Simulation summary

Q: What does PBEsol give for triclinic Pb4Sn2Mg2Te3S5 (space group P1, no. 1) (remark: doubtful)?
A: The directionally averaged hole effective mass (harmonic mean) is 0.366 m_e.

Q: What does r2SCAN+rVV10 give for neutral Cd on the Zr site in tetragonal ZrCd (space group P4/nmm, no. 129) (Cd-rich environment, 36 atoms per supercell)?
A: The energy of formation is 0.04 eV.

Q: What does r2SCAN give for the neutral Hf vacancy (6-fold site) in Hf3AlC2 MAX phase (36-atom simulation cell)?
A: The average DOS within approximately ±0.4 eV of the Fermi level is 0.254 states/eV per atom.

Task: estimate the r2SCAN result for a neutral As vacancy (site 1 of 2) in Ga5NAs4 (space group Imm2) (30-atom cell).
Answer: mean radial displacement of the defect's first coordination shell (positive outward) -0.382 Å and maximum displacement of a host atom from its unrelaxed position 0.974 Å

Q: What does PET-OMAD-S (machine-learned potential) give for tetragonal TaNbTe8 (space group P422, no. 89)?
A: The E_f is -0.30 eV per atom.

Q: What does r2SCAN+rVV10 give for Mg-site Zn (4-fold site) in trigonal Mg3Nb6O11 (space group P-3m1, no. 164) (1/6 substitution)?
A: The energy of substitution is 2.58 eV.

Task: estimate the HISS result for the (101) surface plane of tetragonal Fe2Pt5Ni3 (space group P4/mmm, no. 123) (10.6 Å thick film) (remark: doubtful: it includes the strain energy of another functional's geometry).
Answer: surface energy per unit area 1.77 J/m^2

Q: What does r2SCAN give for the (110) surface plane of orthorhombic AuCu2Zn (space group Pmmm, no. 47) (8.7 Å thick film)?
A: The average DOS within approximately ±0.2 eV of the Fermi level is 0.306 states/eV per atom.